Computed values

Formula & Symmetry & System & Theory & Remark & Result \\
\hline
CH$_3$NCH$_2$ on δ-Ni$_2$Si(100), Ni-terminated, in the b < a < c axis setting & - & - & detailed balance with unit sticking on r2SCAN+rVV10//rev-vdW-DF2 & the same calculation in rev-vdW-DF2 missed its lab check on binding energies & log10 of the desorption rate constant in s⁻¹ (200 °C) -0.2; log10 of the desorption rate constant in s⁻¹ (300 °C) 2.6; log10 of the desorption rate constant in s⁻¹ (400 °C) 4.6 \\
amorphous indium gallium oxide with an atomic In:Ga ratio of 1:1 & - & Ga atom (neighbours O at 1.82, 1.84, 1.90 and 1.91 Å; nearest metal In at 3.17 Å; 2.36 Å from the defect) at interstitial H (charge +1; as a hydroxyl; nearest metals Ga at 2.4 Å, In at 2.7 Å, Ga at 3.0 Å, Ga at 3.0 Å and In at 3.1 Å) & LAK on r2SCAN geometries & such values missed their lab check; a learned potential made the glass & quadrupole coupling C_Q of ⁷¹Ga -24.0 MHz; field-gradient asymmetry η 0.20 \\
AlTi$_2$N & #194 & aluminum diffusion via vacancies, matrix self-diffusion & PBEsol on r2SCAN geometries & not checked against measurements; activation energies built on it missed their lab check & migration barrier (within the (001) plane) 0.76 eV \\
H adsorbed on clean Ni(111), coverage 19.2 nm⁻² & - & periodic surface cell, 0.62 nm² in area & r2SCAN+rVV10 & from a provisional projection & mean ICOHP of the intact back bonds to Ni before the modification (surface Ni bonded to 3 H of the added atoms) -1.09 eV; mean ICOHP of the intact back bonds to Ni after the modification (surface Ni bonded to 3 H of the added atoms) -0.86 eV \\
Cu2Al3 & P-3m1 & - & r2SCAN + spin-orbit coupling & not checked against measurements & ballistic conductance per area (across the (0001) plane) 0.540 ×10¹⁵ S/m²; ballistic conductance per area (across the (10-10) plane) 0.561 ×10¹⁵ S/m²; ballistic conductance per area (across the (11-20) plane) 0.554 ×10¹⁵ S/m²; ballistic conductance per area (across the (10-11) plane) 0.554 ×10¹⁵ S/m²; ballistic conductance per area (mean over all planes) 0.537 ×10¹⁵ S/m² \\
the gas-phase dissociative electron attachment e⁻ + ZnCl2(CO) → ZnCl(CO) + Cl⁻ & - & - & CCSD(T)//ωB97X-D3(BJ) & not checked against measurements; a ligand is only loosely held, with no true bond & thermochemical threshold energy at 0 K 1.05 eV \\
Cu & Fm-3m & Mo-F pair (Mo on Cu's site and F on Cu's site), 108-site supercell, 2.10 Å apart, on lattice sites 2.53 Å apart, sharing 4 host neighbours & DFT-r2SCAN & - & shortest F-Cu distance 2.40 Å; displacement of F off the lattice site 0.35 Å \\
Al$_2$O$_3$ on InGaZn$_4$O$_7$ (both amorphous) & - & Zn atom (bonded to 1 H at 1.70 Å and 3 O at 1.94 to 2.12 Å; bonded to the added H; 0.4 Å into the amorphous InGaZn4O7 from the interface) at an O vacancy with added 2 H (charge +2; 1.2 Å into the amorphous Al2O3 from the interface) in a stack & PBEsol ΔSCF on HSE06 geometries & atoms' shifts narrowly missed their lab check; one small model of the interface; includes a wider rearrangement of the stack & core-level Zn 2p binding-energy shift (relative to the same atom without the defect) 0.83 eV; initial-state part of the Zn 2p shift (relative to the same atom without the defect) 1.20 eV; final-state (screening) part of the Zn 2p shift (relative to the same atom without the defect) -0.37 eV \\